Q: What does GFN1-xTB (tight binding) give for Pb4SSeTe2 (Pmm2) (-0.8% biaxial strain in the (010) plane)?
A: The strain energy is 3.108 meV per atom and the ⟨σ∥⟩ (tension positive) is -2.277 GPa.

Q: What does EAM (force field) give for trigonal CoNiCu (P3m1) (+1.5% biaxial strain parallel to (10-10), zero out-of-plane strain)?
A: The strain energy is 5.196 meV per atom and the ⟨σ∥⟩ (tension positive) is 4.717 GPa.

Q: What does rigid-ion Morse (force field) give for monoclinic ZrTi3O8 (Cm) (uniaxial [100] strain of +3%, laterally clamped)?
A: The strain energy is 7.172 meV per atom and the uniaxial stress (tension positive) is 6.148 GPa.

Q: What does PET-MAD-S 1.6 (machine-learned potential) give for monoclinic Hf2ZrTiO8 (P2) (+1% (001) biaxial strain)?
A: The strain energy is 2.173 meV per atom and the ⟨σ∥⟩ (tension positive) is 2.630 GPa.

Task: estimate the DFT (LDA) result for trigonal GeSnS3Se (P3m1) (-4.5% (0001) biaxial strain).
Answer: strain energy 47.00 meV per atom and ⟨σ∥⟩ (tension positive) -8.601 GPa

Q: What does PBE+D3(BJ) give for CuAu-type InGaAs2 (uniaxial [110] strain of +3%)?
A: The strain energy is 4.129 meV per atom and the uniaxial stress (tension positive) is 1.774 GPa.

Q: What does PET-OMat-S (machine-learned potential) give for L12 ScIn3 (uniaxial [111] strain of -1.2%)?
A: The strain energy is 0.564 meV per atom and the uniaxial stress (tension positive) is -0.653 GPa.

Task: estimate the GFN1-xTB (tight binding) result for tetragonal SnSi2 (I-4m2) (-1.6% (110) biaxial strain).
Answer: strain energy 4.005 meV per atom and ⟨σ∥⟩ (tension positive) -1.602 GPa

Q: What does PET-MAD-S 1.6 (machine-learned potential) give for monoclinic TiO (C2/m) (-3% biaxial strain in the (001) plane, other dimensions held)?
A: The strain energy is 31.47 meV per atom and the ⟨σ∥⟩ (tension positive) is -16.99 GPa.

Q: What does DFT-r2SCAN give for InGaAsSb (Pmm2) (+1.5% biaxial strain in the (010) plane)?
A: The strain energy is 4.309 meV per atom and the ⟨σ∥⟩ (tension positive) is 1.629 GPa.

Task: estimate the DFT-PBEsol result for a freestanding sheet of ZrTiSn2S8 (biaxial strain ε∥ = +3%).
Answer: strain energy 15.01 meV per atom and mean in-plane stress (σxx + σyy)/2 (negative in compression) 2.188 N/m

Q: What does revPBE give for tetragonal BaSrTi2O6 (BST50) (P4/mmm) (+1.2% (100) biaxial strain)?
A: The strain energy is 3.453 meV per atom and the ⟨σ∥⟩ (tension positive) is 3.465 GPa.